We ran r2SCAN+rVV10 on C<sub>2</sub>H<sub>4</sub> on an unpassivated Ge(100) wafer surface, p(2×2) with buckled dimers (coverage 0.78 per nm², intact) and found that its shortest interfacial C-Ge bond, adsorbate C to substrate Ge is 2.02 angstrom, its largest change in C-C bond length on adsorption is 0.212 angstrom and its largest C-H bond length change, adsorbed minus free molecule is 0.008 angstrom.